1. tetragonal WSeO6 in P4mm: LDA formation enthalpy -1.43 eV/atom
2. rhombohedral Mn2OSe in R-3m: PBE (remark: doubtful: it includes the strain energy of another functional's geometry) formation enthalpy -0.64 eV/atom
3. CuAu-I ordered In0.5Ga0.5As: LDA (remark: doubtful: it includes the strain energy of another functional's geometry) formation enthalpy -0.21 eV/atom
4. orthorhombic Mn2FePtZn4 in Pmmm: PET-OMat-S (machine-learned potential) formation enthalpy -0.13 eV/atom
5. tetragonal Re2TeMoO12 in P4mm: r2SCAN (remark: doubtful: it includes the strain energy of another functional's geometry) formation enthalpy -1.50 eV/atom
6. monoclinic Si5Ge7 in Cm: PBEsol formation enthalpy 0.02 eV/atom
7. MoSeTe, 2D sheet: r2SCAN formation enthalpy -0.48 eV/atom
8. Pb3CdTe4 in R-3m: PBEsol formation enthalpy -0.34 eV/atom
9. trigonal cuprous aluminate (CuAlO2) in P3m1: PBE formation enthalpy -1.63 eV/atom
10. magnesium oxide (MgO), 2D sheet: PBE formation enthalpy -2.33 eV/atom
11. PbSi5C3Ge3 in Cm: SevenNet-0 (machine-learned potential) formation enthalpy 0.23 eV/atom
12. HfTaC2 in Pm: SCAN (remark: doubtful: it includes the strain energy of another functional's geometry) formation enthalpy -0.91 eV/atom
13. Sn2Pb3Si3 in R3m: PET-OMAD-S (machine-learned potential) formation enthalpy 0.33 eV/atom
14. rhombohedral PtAuCd2Ge2 in R-3m: SevenNet-l3i5 (machine-learned potential) formation enthalpy -0.23 eV/atom
15. monoclinic ordered GeS0.25Se1.75 in Pm: PBEsol+D3(BJ) (remark: doubtful: it includes the strain energy of another functional's geometry) formation enthalpy -0.19 eV/atom
16. trigonal HfPtSSe3 in P3m1: optB88-vdW (remark: doubtful: it includes the strain energy of another functional's geometry) formation enthalpy -1.00 eV/atom